Within HSE06+rVV10 on r2SCAN+rVV10 geometries, one Re atom on free-standing graphene with a divacancy whose 4 rim atoms are replaced by N (remark: the same calculation in r2SCAN+rVV10 missed its lab check) is found to have an energy of the lowest-energy site referenced to the adatom on the pristine sheet of -6.97 eV and an energy of the penetration transition state referenced to the adatom on the pristine sheet of -6.98 eV.

Within rev-vdW-DF2 on r2SCAN+rVV10 geometries, one Re atom on free-standing monolayer h-BN with a six-atom hole (one ring) (remark: the same calculation in r2SCAN+rVV10 missed its lab check) is found to have an energy of the lowest-energy site referenced to the adatom on the pristine sheet of -6.16 eV.

Within HSE06+rVV10 on r2SCAN+rVV10 geometries, single Re atom on unsupported 1H-phase MoS2 monolayer with a pore left by removing one Mo and its full shell of six S (remark: the same calculation in r2SCAN+rVV10 missed its lab check; includes a lasting relaxation of the sheet; the empty opening is metastable) is found to have an energy of the penetration transition state referenced to the adatom on the pristine sheet of -5.48 eV.